Computed values

formula  symmetry  method  remark  E_f [eV/atom]
Co2BiO6  P-31m  DFT-r2SCAN  -  -1.12
stannite Cu2CdSnSe4  I-42m  AM05  -  -0.26
tetragonal V2Al  I4/mcm  DFT-r2SCAN  doubtful  0.01
monoclinic SrPbBi4O8  Cm  MACE-MPA-0+D3(BJ) (machine-learned potential)  -  -1.65
trigonal IrC6N6H3  P-31m  revTPSS  doubtful: it includes the strain energy of another functional's geometry  0.26
cubic RuCu  Pm-3m  DFT-PBEsol  -  0.45
Y2ZnIn  Fm-3m  AM05  doubtful: it includes the strain energy of another functional's geometry  -0.44
tetragonal Ti8Pt  I4/mmm  DFT-r2SCAN  -  -0.20
cubic MgErIr4  F-43m  MACE-MPA-0 (machine-learned potential)  -  -0.54
tetragonal Pt5NiAg4  P4/mmm  SCAN  -  -0.01
AgCdGaTe3  Cc  PET-OMAD-S+D3(BJ) (machine-learned potential)  -  -0.16
monoclinic Mg3Si2GeP6  C2  SevenNet-l3i5 (machine-learned potential)  -  -0.34
tetragonal K2CdTiO4  I-4  RPA@r2SCAN  -  -2.22
tetragonal TaW6Al  P4/mmm  RPA@r2SCAN  -  0.06
monoclinic TlSbF4  C2  DFT-PBEsol  -  -2.13
orthorhombic Ge3Si  Pmma  MACE-MPA-0 (machine-learned potential)  -  0.01